DFT results

[DFT-LDA] Ge₈S₂SeTe₅, isolated sheet (remark: doubtful: it includes the strain energy of another functional's geometry): energy of mixing from Ge4SSe3 and Ge4STe3 as such sheets = 8.444 meV/atom